When AsF$_6$Tl in R$\bar{3}$m is calculated with r²SCAN, the energy of formation is -2.33 eV per atom. When the (-111) surface of Al23VTe12S24 in P1 is calculated with r²SCAN (remark: may be polar), the surface energy is 0.64 J/m².